{"formula": "bare Mo(110) versus amorphous Si3N4 with 4.3 NH2 and 4.3 NH per nm²", "case": "initial uptake of MoOF4 after the inhibitor aniline (100 Pa; a full layer wherever it stays), precursor at 10 Pa", "xc": "transition-state theory on r2SCAN+rVV10 (no better than guessing on published processes)", "remark": "this method missed its lab check on sticking probabilities; first steps on ideal surfaces, not a film's selectivity; one patch of a glass that a learned potential made; the limits are for a further step that takes 1 s or no time; the slab has a lower form; this approach missed its lab check on selectivity", "lower bound on log10 of the ratio of uptake rates, Mo(110) to Si3N4, at 400 °C": -5.2, "lower bound on log10 of the ratio of uptake rates, Mo(110) to Si3N4, at 550 °C": -4.9, "log10(uptake rate on Mo(110) / uptake rate on Si3N4) at 400 °C, upper limit": 0.0, "log10(uptake rate on Mo(110) / uptake rate on Si3N4) at 550 °C, upper limit": -0.4}